Simulation summary

1. zinc-blende aluminium phosphide [#216], under biaxial strain of -0.5% in the (110) plane: DFT-r2SCAN calculated minimum direct band gap 3.808 eV [experiment: unstrained AlP (F-43m): smallest direct gap 3.56 eV (300 K)]
2. InB5N6 [#155]: PBE+D3(BJ) calculated minimum direct band gap 3.175 eV
3. TiTaWMo [#35]: DFT-PBE cell volume per atom 16.5 Å^3/atom
4. BeZn3Te4 [#156], [1-100], [0001] shear strain component = +5.4%: DFT-r2SCAN (remark: without LO-TO splitting) ω_max(Γ) 460 cm-1
5. Na4BiFe3O8 [#166]: PBE+U largest local spin magnetic moment μ_spin 4.260 μB
6. Rb3GaO3 [#12]: MACE-MPA-0+D3(BJ) (machine-learned potential) cell volume per atom 20.1 Å^3/atom
7. PtAgCu2 [R-3m]: PET-OMAD-S (machine-learned potential) Hill shear modulus 56.78 GPa, Young's modulus (Voigt–Reuss–Hill average) 152.6 GPa, elastic stiffness c11 268.8 GPa, elastic stiffness c12 125.1 GPa, elastic stiffness c13 107.8 GPa, elastic stiffness c33 251.0 GPa
8. Ag6GeCrS8 [#6]: r2SCAN+rVV10 (remark: doubtful: the gap is so narrow that the bands may be inverted) directional harmonic mean hole mass ⟨1/mh*⟩⁻¹ 0.727 mₑ